DFT results

Formula, Space group, Case, Theory, Result
WSTe, -, isolated sheet, PBE, lattice constant a 3.368 Å; mean distance to the nearest neighbour 2.539 Å; height between the outermost atoms 3.394 Å
Mo6PtAl, #200, -, PBEsol, lattice constant a 4.942 Å; density 10.98 g/cm³; mean distance to the nearest neighbour 2.510 Å; shortest distance from Mo to its first shell of neighbours 2.426 Å; longest distance from Mo to its first shell of neighbours 3.026 Å